First-principles data

* PbCdOS in P6₃mc: r2SCAN convex hull distance ΔE_hull 91 meV per atom, cohesion energy 3.36 eV atom⁻¹, theoretical density 7.02 g/cm³, ΔHf (incl. SOC) -0.866 eV atom⁻¹
* Zr₄Co₂In₃Sn₂ in P2/m: r2SCAN net magnetic moment μ 0.00 μ_B/atom
* Cs₂Mo₃As₃ in P-6m2: r2SCAN+rVV10 unscreened plasma frequency 1.51 eV, root-mean-square Fermi velocity 2.64 ×10⁵ m/s, ρλ 65.2 ×10⁻¹⁶ Ω m², minimum plasma frequency 0.61 eV, highest plasma frequency ωp in any direction 2.47 eV, ρ0λ along the best axis 27.6 ×10⁻¹⁶ Ω m²
* SrFePdAl₅ in Imm2: r2SCAN C44 42.8 GPa, C55 48.6 GPa, C66 59.5 GPa